First-principles data

In experiments on Sc2O3 (cubic, Ia-3), the band gap is 6.0 eV.
Task: estimate the evGW@r²SCAN result for B-type scandia (#12).
Answer: calculated band gap 6.36 eV

Q: What does DFT-HSE06 give for RhPd2Sn (#123)?
A: The volume is 15.6 Å³ per atom.

Q: What does TM give for Pt2GeO6 (#12)?
A: The mean electron mass is 0.89 electron masses.

Task: estimate the PET-OMAD-S (machine-learned potential) result for RbLiCaSe2 (#119).
Answer: elastic constant C44 0.77 GPa and Poisson's ratio (Hill average) 0.366

Task: estimate the WC result for Pb2SnS2Te (#164) (+1.2% [0001] uniaxial strain).
Answer: volume 27.3 Å³ per atom

Q: What does r²SCAN+rVV10 give for HfWS2Se2 (#12) (remark: without LO-TO splitting)?
A: The top optical phonon is 334 cm⁻¹.

Q: What does DFT-PBEsol give for CrCo2 (#71)?
A: The lowest optical phonon at the zone centre (negative if imaginary) is 180.9 cm⁻¹.

Q: What does DFT-PBEsol give for BaCrF6 (#166) (P = 8 GPa)?
A: The lowest optical phonon at the zone centre (negative if imaginary) is -75.28 cm⁻¹.